First-principles data

With a learned potential, quasi-harmonic to first order, on a structure that the potential relaxed and DFT didn't, we obtain for antiperovskite La<sub>3</sub>AlN an α<sub>c</sub> (300 K, MLIP) of 6.4 ppm/K.
With a learned potential, quasi-harmonic to first order, on a structure that the potential relaxed and DFT didn't, we obtain for hexagonal Zr<sub>2</sub>TaB<sub>6</sub> (P6/mmm) an α<sub>c</sub> (300 K, MLIP) of 7.0 ppm/K.
Calculations on Ti2S (Pnnm) with a learned potential, quasi-harmonic to first order, on a structure that the potential relaxed and DFT didn't yield an α<sub>c</sub> (300 K, MLIP) of 9.5 ppm/K. In the lab, Ti2S (η) shows a linear thermal expansion coefficient of 10.5 10⁻⁶/K (293 K).
Calculations on CaFe2O4-type SrY<sub>2</sub>O<sub>4</sub> with a learned potential, quasi-harmonic to first order, on a structure that the potential relaxed and DFT didn't yield an α<sub>c</sub> (300 K, MLIP) of 5.2 ppm/K. In the lab, it shows a linear thermal expansion coefficient of 10.7 10⁻⁶/K (CaFe2O4 type, orthorhombic, ceramic, 300 to 1773 K, differential dilatometer).
With a learned potential, quasi-harmonic to first order, on a structure that the potential relaxed and DFT didn't, we obtain for orthorhombic Mg<sub>2</sub>TiRh<sub>3</sub> (Cmmm) an α<sub>c</sub> (300 K, MLIP) of 10.8 ppm/K.